Within r²SCAN+rVV10, the (121) surface of CaTbAlTe4 [Pnma] (remark: perhaps lowered by a distortion) is found to have a γ_surf of 0.63 J/m2.
Within r2SCAN meta-GGA, CoPd₂ [P4/nmm] is found to have a mean atomic volume of 13.7 A^3/atom.
Within r2SCAN meta-GGA, β′-YMg₇ is found to have a mean atomic volume of 24.0 A^3/atom.
Ni₃Pt₆InSn₂Sb₆ [P6̄2m] was studied in r2SCAN meta-GGA, where its bulk modulus B_0 equals 136 GPa.
Within r2SCAN meta-GGA, La₁₂GaSn₂VO₂₄ [R3̄] is found to have a magnetic moment of 0.00 Bohr magnetons per atom.
Within HSE06 hybrid DFT, ordered MgHf₀.₅Zr₀.₅O₃ [R3] is found to have a mean atomic volume of 11.5 A^3/atom.
Within r2SCAN meta-GGA, Hf3Pb2C2 [P-3m1] is found to have a surface energy weighted by Wulff facet area fractions of 0.32 J/m2, a fraction of the Wulff shape covered by the predominant {hkl} family of 82 %, a particle flatness (Wulff model) of 9.89, an elongation of the Wulff polyhedron of 1 and a Wadell sphericity of the Wulff polyhedron of 0.43.
Sc₂CS [R3̄m] was studied in r2SCAN meta-GGA, where its elastic shear modulus equals 98 GPa and its elastic modulus equals 237 GPa.
In the lab, NaNbO3 (orthorhombic, Pbcm) shows a density of 4.55 g/cm³. Within DFT (PBEsol), ilmenite NaNbO₃ is found to have a density of 4.25 g cm⁻³.
HfTa₂Fe₂CuInSb₂ (132) [Imm2] (without spin polarization) was studied in r2SCAN meta-GGA (remark: may be polar), where its γ_surf equals 2.05 J/m2.
LiMgScNb₆O₁₁ (001) [P2₁/m] was studied in r2SCAN meta-GGA (remark: may be polar), where its γ_surf equals 1.71 J/m2.
CsTaAs₂ [C2/c] was studied in r2SCAN meta-GGA, where its calculated band gap equals 0.05 eV.